Crystal, Space group, System, expt., Method, Computed band gap [eV]
defect chalcopyrite HgGa2S4, -, -, "band gap 2.84 eV (defect chalcopyrite, 298 K)", HSE06, 2.66
C3O6N8, "P21212, #18", -, -, evGW0, 6.38
SiClF3, "P21, #4", -, -, HSE06, 8.06
YZr4N4, "C2/m, #12", -, -, r2SCAN, 0.00
Ca4MnO5, C2/m, -, -, HSE06, 4.41
β-ZrNI, -, start: r²SCAN, -, GW (G0W0 from r2SCAN), 2.01
NaAgGa2O4, "I-4, #82", -, -, HSE06, 2.46
cubic ZrO2, -, -, "band gap 5.8 eV (cubic fluorite, indirect)", HSE06, 4.98
Sc3AsSe3, "I4132, #214", spin-unpolarized, -, r2SCAN+rVV10, 0.18
InSbTe3, "R3m, #160", -, -, HSE06, 0.30
BaCaSi, "Pnma, #62", -, -, HSE06, 0.66
MgHgSn2P4, "I-4, #82", -, -, HSE06, 1.35